Computed values

dried a-SiO2 slab with a free OH coverage of 1.4 nm⁻² and strained Si exposed at the surface, C atom (bonded to 3 H and C; one of 4 alike) of intact adsorbed Hf(NEtMe)4, coverage = 0.69/nm2 by HSE06 ΔSCF on r2SCAN+rVV10 geometries (remark: not checked against measurements; one small patch, and a learned potential made the glass; the surface is metastable, as it has a lower form; at best metastable, as a reacted form is lower) → C 1s photoelectron peak shift on the binding-energy scale, taking C bonded to 3 H and one C in vapor-phase TEMAH as zero 0.09 eV